r²SCAN gives Y3Zn3Ga8 (Immm) an interband ε2 at 0.5 eV of 78, an interband ε2 at 0.75 eV of 46, an interband ε2 at 1 eV of 41, an interband ε2 at 1.25 eV of 44, an interband ε2 at 1.5 eV of 36 and an interband ε2 at 2 eV of 28.